Calculated properties

- CrHgO2 (space group R-3m), spins up-up-down-down: mBEEF net magnetic moment 0.00 μB/atom
- Co4HfSc3 (space group Pmmm): BEEF-vdW net magnetic moment 0.18 μB/atom
- CoNi2Pb (space group F-43m): LDA net magnetic moment 0.14 μB/atom
- CoCr3 (space group Pm-3n): HSE net magnetic moment 0.74 μB/atom